DFT results

AlFO₅Ti₂ (space group I4/m, tetragonal) by r²SCAN => compression modulus 137 GPa
Fe6Ga2B (space group P-62m) by r²SCAN => compression modulus 161 GPa
B₃LiNa₂Si₃ (space group P6₃/mcm, hexagonal) by r²SCAN => compression modulus 71 GPa
AlCrO₆Sm₂ (space group P2₁/c, monoclinic) by r2SCAN+U => compression modulus 201 GPa
LaMgPd (space group P-62m, hexagonal) by r2SCAN+rVV10 => compression modulus 65 GPa
Lu₂Si₄Ta₂Ti (space group P2₁, monoclinic) by r²SCAN => compression modulus 151 GPa
AgO₃Sb (space group Pn-3, cubic) by r²SCAN => compression modulus 98 GPa
LiTa3N4 (space group Pm-3m) by r²SCAN => compression modulus 324 GPa